First-principles data

Within r2SCAN+rVV10, NbS2BrCl (P-1, no. 2) is found to have an atomic volume of 23.1 A^3/atom.

NiRhPt2 (P4/mmm, no. 123) was studied in r2SCAN, where its nearest-neighbour Ni–Pt distance equals 2.70 Å and its nearest-neighbour Rh–Pt distance equals 2.70 Å.